{"formula": "Ca2SeO", "sg": "P4/mmm", "xc": "MACE-MPA-0 (machine-learned potential)", "remark": "doubtful: the cell and its end members may not have kept one structure", "enthalpy of mixing ΔH_mix from the Fm-3m end members CaSe and CaO [meV per atom]": 394.7}